Computed values

Calculations on the band of the symmetric Mo-F stretch of F bonded to Mo (mixed with the Al-O stretch of O bonded to three Al and Mo; one mode per cell) at the reacting site after the step MoF6 → MoF5* + F* on bare α-Al$_{2}$O$_{3}$(0001) slab (1.4 nm² supercell) with HSE06-D3(BJ) (remark: not checked against measurements; the product may have lower forms; less sure, as it couples to atoms that were held) yield an infrared intensity I$_{⊥}$ (per cell, field perpendicular to the surface plane) of 4.8 km/mol.
Calculations on the band of the bend of OH bonded to Hf and Si (one mode per cell) at the reacting site after the step Hf-O-H* + TiCl4 → Hf-O-TiCl3* + HCl (earlier: HfCl4 binds at O-H and loses Cl as HCl, then H2O replaces the grafted group's Cl with OH, releasing HCl (three times)) on OH-terminated α-cristobalite SiO$_{2}$(101) with 4.9 single Si-OH groups per nm² (1.6 nm² supercell) with rev-vdW-DF2 (remark: not checked against measurements; the product may have lower forms) yield an infrared intensity I$_{⊥}$ (per cell, field perpendicular to the surface plane) of 110 km/mol.
With r²SCAN+rVV10, we obtain for the band of the rock of NH2 bonded to Si (the lower in wavenumber of 2 such; one mode per cell) at the reacting site after the step N-H* + Hf(NMe2)4 → N-Hf(NMe2)3* + HNMe2 on β-Si$_{3}$N$_{4}$(10-10) with 4.5 NH$_{2}$/nm² and 4.5 NH/nm² (1.3 nm² supercell) (remark: not checked against measurements; the product may have lower forms) an infrared intensity I$_{⊥}$ (per cell, field perpendicular to the surface plane) of 1.7 km/mol.
Calculations on the band of the Si-H stretch of SiH bonded to three Si (the higher in wavenumber of 2 such; one mode per cell) at the reacting site after the step H2O(g) → OH* + H* (at two bonded surface atoms (bare Si and bare Si)) on otherwise H-covered Si(110) (1.3 nm² cell) with r²SCAN+rVV10 (remark: not checked against measurements; the product may have lower forms) yield an infrared intensity I$_{⊥}$ (per cell, field perpendicular to the surface plane) of 9.9 km/mol.
With DFT-PBEsol, we obtain for the band of the O-H stretch of hydrogen-bonded OH bonded to Ga (one mode per cell) at the reacting site before the step O-HfCl3* + H2O → O-HfCl2(OH)* + HCl (earlier: HfCl4 binds at O-H and loses Cl as HCl) on a-InGaZnO$_{4}$ terminated by OH at an areal density of 6.9 nm⁻² (1.2 nm² supercell) (remark: not checked against measurements; one small patch, and a learned potential made the glass; other bonds also changed, which the equation doesn't show; rough, from few k-points) an absolute IR intensity A per cell (E ∥ surface, both directions summed) of 640 km/mol.
Calculations on the band of the Mo-O stretch of O bonded to three Hf and Mo (mixed with the Mo-O stretch of OH bonded to Hf and Mo; Hf-O stretch of O bonded to three Hf and Mo; one mode per cell) at the reacting site after the step O-MoF5* + H2O → O-MoF4(OH)* + HF (earlier: MoF6 binds at O-H and loses F as HF) on hydroxylated (-111) surface of monoclinic HfO$_{2}$ with 2.3 terminal OH/nm² and 2.3 bridging OH/nm² (1.3 nm² supercell) with DFT-PBEsol (remark: not checked against measurements; other bonds also changed, which the equation doesn't show; the product may have lower forms) yield an infrared intensity I$_{⊥}$ (per cell, field perpendicular to the surface plane) of 60 km/mol.
With rev-vdW-DF2, we obtain for the band of the skeletal bend at N bonded to two C, Ir and Ti (mixed with the skeletal bend at Ti bonded to three Ir and three N; the lower in wavenumber of 2 such; 2 modes per cell) at the reacting site after the step Ti(NMe2)4 → Ti(NMe2)3* + NMe2* on clean Ir(111) (1.0 nm² supercell) (remark: not checked against measurements; the product may have lower forms) an infrared intensity I$_{⊥}$ (per cell, field perpendicular to the surface plane) of 1.3 km/mol.